Computed values

| Compound | Symmetry | Case | Method | Result |
|---|---|---|---|---|
| Li3H3I2ClBr3 | Cm, #8 | +1% biaxial strain in the (001) plane, other dimensions held | DFT-PBEsol | lowest q = 0 optical phonon frequency ν_opt (minus sign if imaginary) 26.64 1/cm; one-third of the trace of the high-frequency dielectric tensor 3.186; directionally averaged long-wavelength refractive index 1.785 |
| Sc3ZnGa3Ge2 | P-62m, #189 | - | DFT-PBEsol | lowest q = 0 optical phonon frequency ν_opt (minus sign if imaginary) 86.87 1/cm; ab-plane electron-phonon resistivity at 300 K 46.60 μΩ cm; phonon-limited resistivity along the c axis at 300 K 48.52 μΩ cm; electron-phonon coupling constant λ 0.391; mean free path of electrons at 300 K 4.795 nm |
| CaClI | C2/m, #12 | at 0.5 GPa | r2SCAN+D3(BJ) | lowest q = 0 optical phonon frequency ν_opt (minus sign if imaginary) 42.90 1/cm |
| Cs2LiInCl6 | P-3m1, #164 | +1.5% uniaxial strain along [1-100] | DFT-r2SCAN | lowest q = 0 optical phonon frequency ν_opt (minus sign if imaginary) 35.48 1/cm |
| Zr2RuSi2 | Immm, #71 | +0.5% uniaxial strain along [001] | DFT-PBEsol | lowest q = 0 optical phonon frequency ν_opt (minus sign if imaginary) 146.7 1/cm |
| Sn4GeTe5 | I4 | - | DFT-PBEsol | lowest q = 0 optical phonon frequency ν_opt (minus sign if imaginary) 30.53 1/cm |
| chromium tetraboride | Immm, #71 | +1.6% biaxial strain in the (001) plane, other dimensions held | DFT-HSE06 | lowest q = 0 optical phonon frequency ν_opt (minus sign if imaginary) 337.9 1/cm |
| V3Se | Pm-3n, #223 | on the lattice of Nb3Se | PET-OMat-S (machine-learned potential) | lowest q = 0 optical phonon frequency ν_opt (minus sign if imaginary) -87.55 1/cm |
| VGaF6 | R-3, #148 | +2.25% biaxial strain in the (0001) plane, other dimensions held | DFT-PBEsol | lowest q = 0 optical phonon frequency ν_opt (minus sign if imaginary) 98.44 1/cm |
| ZrNbAs | I4/mmm, #139 | +0.8% biaxial strain in the (001) plane | DFT-r2SCAN | lowest q = 0 optical phonon frequency ν_opt (minus sign if imaginary) 108.6 1/cm |
| MgCuP | F-43m, #216 | - | DFT-r2SCAN | lowest q = 0 optical phonon frequency ν_opt (minus sign if imaginary) 120.6 1/cm |
| MgPd5As | P4/mmm | - | DFT-r2SCAN | lowest q = 0 optical phonon frequency ν_opt (minus sign if imaginary) 89.99 1/cm |